Formula; System; Functional; Remark; Gain of s electrons in the atom's sphere (relative to the same atom without the defect)
am-InGaZnO4; "Ga atom (with a share of the trapped electrons; neighbours O at 1.92, 1.96 and 1.97 Å; nearest metal Zn at 2.46 Å; 2.87 Å from the defect) at an O vacancy holding one H (charge -1; as H on metal; the missing O was bonded to 1 In, 2 Ga and 1 Zn; nearest metals Zn at 1.8 Å, Ga at 2.2 Å, Ga at 2.4 Å, In at 2.5 Å and Ga at 2.9 Å)"; r2SCAN; "a learned potential made the glass; it may ionize in a larger cell; metals trap two of the electrons, and in HSE06 such forms are almost never as stable as charge +1; includes a lasting rearrangement of the glass"; 0.15